| Crystal | Space group | Method | Theoretical smallest valence-to-conduction band separation at the same k-point [eV] |
|---|---|---|---|
| Ca₂PtO₄ | Pbam | HSE06 | 3.16 |